Computed values

P1 V3 in I-4, #82, (100)-oriented surface, 11.6 Å thick film by DFT (r2SCAN) -> surface energy 2.73 J/m2
Ag4 Al1 in I4/m, #87, (110)-oriented surface, 9.0 Å thick film by DFT (LDA) -> surface energy 1.61 J/m2